First-principles data

| Formula | Space group | Case | Method | Result |
|---|---|---|---|---|
| Pt₅Fe₃Si | #123 | - | r2SCAN meta-GGA | net magnetic moment 1.20 μB/atom |
| Ta₄SrO₁₁ | #182 | (112̄2) surface plane | r2SCAN meta-GGA | surface energy 1.27 J/m2 |